Computed values

LAK predicts that interstitial oxygen in an amorphous HfO2 stack between TiN(001) electrodes (separation of 1.9 Å from the electrode's top atomic plane facing interface 2, areal concentration 8.6×10¹³ cm⁻²) (remark: one site in one model; the defect moves or rebonds away from this site) has a number of electrons the electrode gains from the defect, from Bader analysis of -0.86 and an atoms-in-molecules (AIM) net charge on the oxygen atom of -1.32 e.